DFT results

With DFT (PBEsol), we obtain for MoSiC2 (P3m1) (remark: without LO-TO splitting) a highest optical phonon frequency at Γ of 804 1/cm. Calculations on Ga₂BP₃ (Cmc2₁, No. 36) (-0.75% uniaxial strain along [010]) with r2SCAN meta-GGA (remark: without LO-TO splitting) yield a highest optical phonon frequency at Γ of 703 1/cm.